Simulation summary

* NiAl intermetallic (Pm-3m), randomly distributed substitutional In on Al sites, 50% of Al sites, equivalent to 25.0 per 100 total lattice sites: GGA-PBEsol typical nearest-neighbor distance d(Al–Al) 2.92 Å, typical distance d(Al–In) to the closest In atom 2.96 Å, typical distance d(Al–Ni) to the closest Ni atom 2.45 Å, typical nearest-neighbor distance d(In–In) 2.97 Å, typical distance d(In–Ni) to the closest Ni atom 2.59 Å, typical nearest-neighbor distance d(Ni–Ni) 2.76 Å
* Nb3Al (Pm-3n), randomly placed Al atoms on Nb sites, 6.2 per 100 lattice sites, or 8% of the Nb sites: GGA-PBEsol typical nearest-neighbor distance d(Al–Al) 2.91 Å, typical distance d(Al–Nb) to the closest Nb atom 2.84 Å, typical nearest-neighbor distance d(Nb–Nb) 2.55 Å
* RuAl intermetallic (Pm-3m), randomly distributed substitutional Ru on Al sites, 6.1 per 100 lattice sites, i.e. 12% of the Al sublattice, ferromagnetic initialization: GGA-PBEsol typical nearest-neighbor distance d(Al–Al) 2.94 Å, typical distance d(Al–Ru) to the closest Ru atom 2.56 Å, typical nearest-neighbor distance d(Ru–Ru) 2.61 Å